DFT results

Task: estimate the CCSD(T)//ωB97X-D3(BJ) result for gas-phase negative ion formation via e⁻ + SeCl(NH2) → Se(NH2)⁻ + Cl (remark: not checked against measurements).
Answer: thermochemical threshold energy at 0 K 1.13 eV